{"formula": "clean copper (100) surface", "case": "ordered monolayer of the amine C6H7N (R-NH2 → RNH2*, R = phenyl), 3.94 molecules per nm², 2 per cell", "xc": "rev-vdW-DF2", "remark": "not checked against measurements", "bare-substrate work function [eV]": 4.82}